Computed values

O_i near the a-HfO₂/a-In₃GaZn₂O₈ interface (depth 0.5 Å in a-In₃GaZn₂O₈ from interface 2, q = 0: 1 Hf, 1 O and 2 Zn neighbours, q = -2: 2 Hf and 1 Zn neighbours) was studied in HSE06 (remark: one site in one model; shallow levels aren't counted; includes a wider rearrangement of the stack; the defect moves or rebonds away from this site), where its stable charge state at the VBM of amorphous In₃GaZn₂O₈ equals 0.00 e and its most stable charge state when EF lies at the CBM of a-In₃GaZn₂O₈ equals -2 e.